{"formula": "single Hf-for-Ir substitution 4.4 Å under the mixed Al–Ir termination of IrAl(110)", "xc": "rev-vdW-DF2", "height of Hf above the clean surface's top atoms [Å]": -4.23, "displacement of Hf from the lattice site [Å]": 0.20, "distance from Hf to the nearest Ir [Å]": 2.77, "distance from Hf to the nearest Al [Å]": 2.77, "Bader charge of Hf [e]": 1.31, "largest displacement of a host atom [Å]": 0.31}
{"formula": "one hafnium atom incorporated in delta-phase Ni2Si at the nickel lattice site 0.7 Å below the (100) surface terminated by nickel", "case": "b < a < c setting", "xc": "rev-vdW-DF2", "height of Hf above the clean surface's top atoms [Å]": -0.42, "displacement of Hf from the lattice site [Å]": 0.66, "distance from Hf to the nearest Ni [Å]": 2.41, "distance from Hf to the nearest Si [Å]": 2.72, "Bader charge of Hf [e]": 1.42, "largest displacement of a host atom [Å]": 1.13}
{"formula": "Hf in place of one Si atom 0.4 Å below the Si-terminated NbSi2(10-12) surface", "xc": "rev-vdW-DF2", "height of Hf above the clean surface's top atoms [Å]": -0.02, "displacement of Hf from the lattice site [Å]": 0.39, "distance from Hf to the nearest Si [Å]": 2.72, "distance from Hf to the nearest Nb [Å]": 2.79, "Bader charge of Hf [e]": 0.82, "largest displacement of a host atom [Å]": 0.30}
{"formula": "Hf-doped Ir(100) (one substitutional Hf in the topmost layer)", "xc": "rev-vdW-DF2", "remark": "the real surface reconstructs, unlike this one", "height of Hf above the clean surface's top atoms [Å]": 0.31, "displacement of Hf from the lattice site [Å]": 0.31, "distance from Hf to the nearest Ir [Å]": 2.80, "Bader charge of Hf [e]": 1.58, "largest displacement of a host atom [Å]": 0.05}
{"formula": "Hf in place of one Mo atom 4.4 Å below the Mo(110) surface", "xc": "rev-vdW-DF2", "height of Hf above the clean surface's top atoms [Å]": -4.35, "displacement of Hf from the lattice site [Å]": 0.02, "distance from Hf to the nearest Mo [Å]": 2.77, "Bader charge of Hf [e]": 1.03, "largest displacement of a host atom [Å]": 0.07}
{"formula": "Hf substituting for one Ru atom at a depth of 2.1 Å in Ru(0001)", "xc": "rev-vdW-DF2", "height of Hf above the clean surface's top atoms [Å]": -1.99, "displacement of Hf from the lattice site [Å]": 0.07, "distance from Hf to the nearest Ru [Å]": 2.64, "Bader charge of Hf [e]": 1.43, "largest displacement of a host atom [Å]": 0.11}
{"formula": "Hf-doped stepped Rh(211) (one dopant atom on the Rh site 0.7 Å below the surface)", "xc": "rev-vdW-DF2", "height of Hf above the clean surface's top atoms [Å]": -0.53, "displacement of Hf from the lattice site [Å]": 0.18, "distance from Hf to the nearest Rh [Å]": 2.65, "Bader charge of Hf [e]": 1.53, "largest displacement of a host atom [Å]": 0.06}
{"formula": "single Hf-for-Mo substitution 1.1 Å under the terminating Si plane of tetragonal MoSi2(112)", "xc": "rev-vdW-DF2", "height of Hf above the clean surface's top atoms [Å]": -0.86, "displacement of Hf from the lattice site [Å]": 0.29, "distance from Hf to the nearest Si [Å]": 2.64, "Bader charge of Hf [e]": 1.20, "largest displacement of a host atom [Å]": 0.26}
{"formula": "substitutional Hf on one Si site 0.4 Å below the Si-terminated TaSi2(10-12) surface", "xc": "rev-vdW-DF2", "height of Hf above the clean surface's top atoms [Å]": 0.02, "displacement of Hf from the lattice site [Å]": 0.40, "distance from Hf to the nearest Si [Å]": 2.72, "distance from Hf to the nearest Ta [Å]": 2.83, "Bader charge of Hf [e]": 0.86, "largest displacement of a host atom [Å]": 0.26}
{"formula": "single Hf_Si defect 0.6 Å beneath the Si-terminated (111) surface of C54-TiSi2", "case": "a < b < c setting", "xc": "rev-vdW-DF2", "remark": "the clean surface is partly reconstructed", "height of Hf above the clean surface's top atoms [Å]": -0.26, "displacement of Hf from the lattice site [Å]": 0.38, "distance from Hf to the nearest Ti [Å]": 2.63, "distance from Hf to the nearest Si [Å]": 2.71, "Bader charge of Hf [e]": 0.58, "largest displacement of a host atom [Å]": 0.42}
{"formula": "Hf substituting for one Pt atom at a depth of 4.6 Å in Pt(111)", "xc": "rev-vdW-DF2", "height of Hf above the clean surface's top atoms [Å]": -4.53, "displacement of Hf from the lattice site [Å]": 0.05, "distance from Hf to the nearest Pt [Å]": 2.76, "Bader charge of Hf [e]": 1.80, "largest displacement of a host atom [Å]": 0.07}
{"formula": "RuSi(110) (CsCl prototype, Ru/Si termination) with Hf on one Si site 4.2 Å deep", "xc": "rev-vdW-DF2", "height of Hf above the clean surface's top atoms [Å]": -4.17, "displacement of Hf from the lattice site [Å]": 0.05, "distance from Hf to the nearest Ru [Å]": 2.60, "distance from Hf to the nearest Si [Å]": 2.93, "Bader charge of Hf [e]": 1.45, "largest displacement of a host atom [Å]": 0.16}
{"formula": "one hafnium atom incorporated on the aluminum sublattice in the outermost plane of the aluminum-terminated (100) face of RuAl", "xc": "rev-vdW-DF2", "height of Hf above the clean surface's top atoms [Å]": 0.23, "displacement of Hf from the lattice site [Å]": 0.23, "distance from Hf to the nearest Ru [Å]": 2.56, "distance from Hf to the nearest Al [Å]": 3.02, "Bader charge of Hf [e]": 1.17, "largest displacement of a host atom [Å]": 0.07}
{"formula": "substitutional Hf on one Al site 4.0 Å below the Al-terminated Al3Ta(110) surface", "xc": "rev-vdW-DF2", "height of Hf above the clean surface's top atoms [Å]": -3.89, "displacement of Hf from the lattice site [Å]": 0.08, "distance from Hf to the nearest Ta [Å]": 2.82, "distance from Hf to the nearest Al [Å]": 2.86, "Bader charge of Hf [e]": 0.69, "largest displacement of a host atom [Å]": 0.22}
{"formula": "single Hf-for-Ni substitution 2.1 Å under the mixed Al–Ni termination of NiAl(110)", "xc": "rev-vdW-DF2", "height of Hf above the clean surface's top atoms [Å]": -1.71, "displacement of Hf from the lattice site [Å]": 0.44, "distance from Hf to the nearest Ni [Å]": 2.52, "distance from Hf to the nearest Al [Å]": 2.69, "Bader charge of Hf [e]": 0.86, "largest displacement of a host atom [Å]": 0.59}
{"formula": "Hf in place of one Al atom 4.7 Å below the Al-terminated θ-CuAl2(001) surface", "xc": "rev-vdW-DF2", "height of Hf above the clean surface's top atoms [Å]": -4.69, "displacement of Hf from the lattice site [Å]": 0.36, "distance from Hf to the nearest Cu [Å]": 2.73, "distance from Hf to the nearest Al [Å]": 2.83, "Bader charge of Hf [e]": 1.01, "largest displacement of a host atom [Å]": 0.47}
{"formula": "Hf in place of one Si atom 3.1 Å below the Si-terminated PtSi(011) surface", "case": "axes b < a < c", "xc": "rev-vdW-DF2", "height of Hf above the clean surface's top atoms [Å]": -2.69, "displacement of Hf from the lattice site [Å]": 0.43, "distance from Hf to the nearest Pt [Å]": 2.55, "distance from Hf to the nearest Si [Å]": 3.04, "Bader charge of Hf [e]": 1.77, "largest displacement of a host atom [Å]": 0.60}
{"formula": "Hf_Co defect 3.0 Å beneath the Co/Si-terminated (100) surface of CoSi", "xc": "rev-vdW-DF2", "height of Hf above the clean surface's top atoms [Å]": -2.59, "displacement of Hf from the lattice site [Å]": 0.49, "distance from Hf to the nearest Co [Å]": 2.50, "distance from Hf to the nearest Si [Å]": 2.56, "Bader charge of Hf [e]": 1.33, "largest displacement of a host atom [Å]": 0.84}
{"formula": "Hf_Mo in Mo3Si(110) (Si-terminated, site depth 4.1 Å)", "xc": "rev-vdW-DF2", "height of Hf above the clean surface's top atoms [Å]": -4.06, "displacement of Hf from the lattice site [Å]": 0.04, "distance from Hf to the nearest Mo [Å]": 2.50, "distance from Hf to the nearest Si [Å]": 2.76, "Bader charge of Hf [e]": 1.07, "largest displacement of a host atom [Å]": 0.08}